Simulation summary

Ag1 As3 Ge2 [Cc], (001) facet, outermost layer 3 As, subsurface AgGe2; r2SCAN; work function: 5.37 eV